Calculated properties

transition-state theory on HSE06-D3(BJ)//r2SCAN+rVV10 gives the etch step (*O)2SiF2 + F(g) → (*O)SiF3 + *O• (F• breaking the Si-O back bond, from the Si side) on amorphous SiO2 with 4.1 F/nm² (at a site where one Si atom starts bonded to F at 1.56, F at 1.58, O at 1.60, O at 1.61 Å, 1.45 nm² cell) (remark: this method missed its lab check on barriers; one patch of a glass that a learned potential made; one site of one small amorphous model; semilocal DFT tends to lower or remove radicals' barriers; the surface is metastable, as it has a lower form) a log10 of the rate of crossing the barrier in s⁻¹ (from the gas at 1 Torr, per free site, 25 °C) of 3.5, a log10 of the rate of crossing the barrier in s⁻¹ (from the gas at 1 Torr, per free site, 250 °C) of 3.7, a log10 of the rate of crossing the barrier in s⁻¹ (from the gas at 1 Torr, per free site, 600 °C) of 3.8, a log10 of the rate constant of crossing the barrier in s⁻¹ (from the adsorbed state, 25 °C) of 9.1 and a log10 of the rate constant of crossing the barrier in s⁻¹ (from the adsorbed state, 250 °C) of 10.4.